DFT results

compound; space group; method; result; experiment
RbCuCl4; P21/c; r2SCAN+rVV10; V/N 26.6 Å³ per atom; -
Y6PtP2S3; C2/m; r2SCAN; ΔEf -1.99 eV atom⁻¹; -
NaCmTe2; R-3m; HSE06; "computed minimum direct band gap 2.01 eV; computed fundamental gap including spin–orbit effects 1.59 eV"; -
Na2AcPuO6; P21/c; r2SCAN+U; magnetic moment per atom 0.00 μ_B/atom; -
NiSbAsO6; P-31c; r2SCAN+U; "electron effective mass in the ab plane 0.29 m_0; electron effective mass along [001] 0.38 m_0"; -
La3Ni2Sn7; Cmmm; r2SCAN; "shortest Ni–Sn bond length 2.47 Å; shortest La–Sn bond length 3.23 Å"; -
KCdPuCl6; P-31c; r2SCAN+U; "⟨V_Bader⟩(K) 22.6 Å³; ⟨V_Bader⟩(Cd) 16.0 Å³; ⟨V_Bader⟩(Pu) 20.7 Å³; ⟨V_Bader⟩(Cl) 35.7 Å³"; -
Ti2Te3; R-3c; r2SCAN+rVV10; "principal EFG component Vzz at the Ti site -2.42 ×10²¹ V/m²; quadrupole asymmetry parameter for titanium 0.00; modulus of the titanium nuclear quadrupole coupling e²Qq/h 14.5 MHz; frequency of the uppermost Ti NQR line 3.10 MHz; principal EFG component Vzz at the Te site -4.40 ×10²¹ V/m²; quadrupole asymmetry parameter for tellurium 0.07"; -
MnPdP; P4/nmm; r2SCAN; magnetic moment per atom 0.68 μ_B/atom; -
manganese dicyanamide (MnC4N6); -; r2SCAN; "principal EFG component Vzz at the Mn site 5.56 ×10²¹ V/m²; quadrupole asymmetry parameter for manganese 0.01; modulus of the manganese nuclear quadrupole coupling e²Qq/h 44.4 MHz; frequency of the uppermost Mn NQR line 13.3 MHz; principal EFG component Vzz at the C site -2.56 ×10²¹ V/m²; quadrupole asymmetry parameter for carbon 0.07"; -
plutonium ditelluride; P4/nmm; r2SCAN+rVV10; "ωp 4.11 eV; √⟨v_F²⟩ 3.91 ×10⁵ m/s; electrical resistivity times electron MFP 22.8 ×10⁻¹⁶ Ω m²; lowest plasma frequency ωp 0.50 eV; largest principal value of ωp 5.02 eV; resistivity × MFP along the best axis 15.5 ×10⁻¹⁶ Ω m²"; -
Zr2MnFe; Fm-3m; r2SCAN; "⟨V_Bader⟩(Zr) 16.1 Å³; ⟨V_Bader⟩(Mn) 19.5 Å³; ⟨V_Bader⟩(Fe) 19.9 Å³"; -
Mg4PtBi; C2/c; r2SCAN; "⟨V_Bader⟩(Mg) 9.2 Å³; ⟨V_Bader⟩(Pt) 43.4 Å³; ⟨V_Bader⟩(Bi) 58.4 Å³"; -
Ru4ZnAl5; P4/mmm; r2SCAN; "C_abs/V of a small sphere in water (400–700 nm) 18 μm²/μm³; C_abs/V of a small sphere in water (700–1350 nm) 8.9 μm²/μm³"; -
Pd2Te3Se; C2/m; r2SCAN+rVV10; "reflectance at a wavelength of 450 nm 62 %; reflectance at a wavelength of 550 nm 61 %; reflectance at a wavelength of 633 nm 60 %; reflectance at a wavelength of 650 nm 60 %"; -
G-phase Mg6Ni16Si7; -; r2SCAN; V/N 12.1 Å³ per atom; -
PuRhIrGe2; I-4m2; r2SCAN; "bulk resistivity times mean free path along the axis where the product is largest 28.0 ×10⁻¹⁶ Ω m²; current spin polarization -65 %"; -
Y2Ni7Sn3; Cmce; r2SCAN; N(EF) with SOC 0.78 per eV per atom; -
Mn6O11F; P1; r2SCAN+U; splitting between the top valence band and the next same-spin band 0.81 eV; -
LiClO4·3H2O; P63mc; r2SCAN+rVV10 shifted to the HSE06 gap; "long-wavelength refractive index 1.54; electronic part of the relative permittivity (εel) 2.36; n at 589 nm 1.55; Δn(λ → ∞) 0.037; Δn at 589 nm 0.037; Abbe number 82"; refractive index = 1.47 (hexagonal, at 1064 nm, in the basal plane)
Ti2Cu3Al; P63/mmc; r2SCAN; "shear modulus μ 74.2 GPa; elastic modulus (E) 189 GPa; Poisson coefficient 0.28; density ρ 6.24 g/cc; bulk modulus of elasticity 140 GPa; universal elastic anisotropy index 0.05"; -
Ba3Mg4Au4; Immm; r2SCAN; N(EF) with SOC 0.50 per eV per atom; -
fluorite-type copper dialuminide; Fm-3m; r2SCAN; "unscreened Drude plasma energy 8.18 eV; first (lowest) plasmon energy 1.93 eV; photon-energy span of the clear window above the plasmon 0.00 eV; absorptance averaged over the solar spectrum in the opaque limit 29 %; visible light transmittance of a 10 nm film 45 %; ⟨ε2^inter⟩ (800–2500 nm) 8.4"; -
Au2CuAl; C2/m; r2SCAN; computed E_gap 0.00 eV; -